orthorhombic MgAl<sub>2</sub>Nb<sub>4</sub>O<sub>10</sub> (space group Pnnm) by DFT-r2SCAN -> shear modulus of elasticity 93 GPa, Young modulus 235 GPa
triclinic Cs<sub>4</sub>KBaNi<sub>6</sub>O<sub>12</sub> (space group P-1) by r2SCAN+U -> shear modulus of elasticity 18 GPa, Young modulus 49 GPa
cubic Sc<sub>3</sub>CuO (space group Pm-3m) by DFT-PBEsol -> shear modulus of elasticity 69 GPa, Young modulus 171 GPa
orthorhombic Ni<sub>2</sub>GaAs (space group Pmn2<sub>1</sub>) by DFT-PBEsol -> shear modulus of elasticity 61 GPa, Young modulus 161 GPa